First-principles data

The recoil ejection of O from the surface of rearranged form of fluorinated β-Ga2O3(010), with terminal F and bridging F (kick 25° from the outward normal at a random open azimuth to the O atom, which has 3 O-Ga bonds to the surface and lies 1.75 Å below the highest atom, 1.37 nm² cell at 0 K, one trajectory after a recoil of 10.05 eV) was studied in r2SCAN molecular dynamics, where its magnetization integrated over the atomic spheres of the O at 5.84 fs equals 0.00 Bohr magnetons, its magnetization integrated over the atomic spheres of the O at 11.61 fs equals 0.00 Bohr magnetons, its magnetization integrated over the atomic spheres of the O at 19.47 fs equals 0.42 Bohr magnetons, its magnetization integrated over the atomic spheres of the O at 30.79 fs equals 1.29 Bohr magnetons, its magnetization integrated over the atomic spheres of the O at 42.23 fs equals 1.42 Bohr magnetons and its magnetization integrated over the atomic spheres of the O at 58.51 fs equals 1.52 Bohr magnetons.